First-principles data

HSE06 on r²SCAN geometries predicts that an O atom (bonded to 2 In, 1 Ga and 1 Zn; 2.98 Å from the defect) at interstitial H (charge -1; as a hydroxyl; nearest metals In at 2.6 Å, In at 2.6 Å, Ga at 2.7 Å, Ga at 2.8 Å and Ga at 3.0 Å) in amorphous In-Ga-Zn-O (In:Ga:Zn = 1:2:1) (remark: such values missed their lab check; a learned potential made the glass; metals trap two of the electrons, and in HSE06 such forms are almost never as stable as charge +1; includes a lasting rearrangement of the glass) has a quadrupole coupling C_Q of ¹⁷O of -2.47 MHz.
RPBE on rescaled rev-vdW-DF2 geometries predicts that inward hopping of O at the Pd (111) facet (weakest-bound atom of a 10.1 atoms/nm² O adlayer (6 per supercell), from its preferred adsorption site to its preferred subsurface site in the top 2.15 Å, others still adsorbed) (remark: not checked against measurements; the highest saddle may be that of a move along the surface; the saddle leads to a state with another adatom moved) has an overall barrier (without zero-point energy) of 0.55 eV.